Mg<sub>2</sub>CdZnSe<sub>4</sub> (010) surface (Cm), 4.2 Å thick film; r2SCAN; γ<sub>surf</sub> 0.37 J/m²
CaNi<sub>2</sub>Ga (10-10) surface (P6<sub>3</sub>/mmc), 10.6 Å thick film; vdW-DF3-opt1 (remark: doubtful: it includes the strain energy of another functional's geometry); γ<sub>surf</sub> 1.74 J/m²
kotulskite (PdTe) (P63/mmc), (11-20) surface, 12.5 Å film; r2SCAN+rVV10 (remark: doubtful: it includes the strain energy of another functional's geometry); γ<sub>surf</sub> 0.70 J/m²
Co<sub>3</sub>Cu<sub>5</sub> (11-20) surface (R-3m), 6.2 Å thick film; PBEsol; γ<sub>surf</sub> 2.23 J/m²
YZrZn<sub>2</sub> (110) surface (Fm-3m), 4.8 Å thick film; BEEF-vdW (remark: doubtful: it includes the strain energy of another functional's geometry); γ<sub>surf</sub> 1.16 J/m²
RbLiWO<sub>4</sub> (100) surface (I-4), 5.8 Å thick film; r2SCAN; γ<sub>surf</sub> 0.29 J/m²
CaYRhGa (010) surface (Amm2), 8.1 Å thick film; r2SCAN; γ<sub>surf</sub> 0.96 J/m²
BaPd<sub>2</sub>Au (10-10) surface (R-3m), 8.0 Å thick film; MS-B86bl (remark: doubtful: it includes the strain energy of another functional's geometry); γ<sub>surf</sub> 1.01 J/m²